DFT results

intermediate of the gas-phase ligand exchange Sc(acac)3 + AlH3 → ScH(acac)2 + AlH2(acac), singlet, with both the old and the new bonds, off the path; acac: acetylacetonate by ωB97X-D3(BJ) -> d(Sc–O) for the bond broken by the reaction 2.14 Å, Sc-O Mayer bond order (bond broken by the reaction) 0.62, d(Al–H) for the bond broken by the reaction 1.62 Å, Al-H Mayer bond order (bond broken by the reaction) 0.70, Sc-H bond distance (bond that forms during the reaction) 2.18 Å, Sc-H Mayer bond order (bond formed by the reaction) 0.26
an intermediate of the gas-phase ligand exchange Sc(acac)3 + BH3 → ScH(acac)2 + BH2OC(CH3)(CHC(CH3)(O)), singlet, with both the old and the new bonds; acac: acetylacetonate by ωB97X-D3(BJ) -> d(Sc–O) for the bond broken by the reaction 2.15 Å, Sc-O Mayer bond order (bond broken by the reaction) 0.62, d(B–H) for the bond broken by the reaction 1.23 Å, B-H Mayer bond order (bond broken by the reaction) 0.78, Sc-H bond distance (bond that forms during the reaction) 2.22 Å, Sc-H Mayer bond order (bond formed by the reaction) 0.22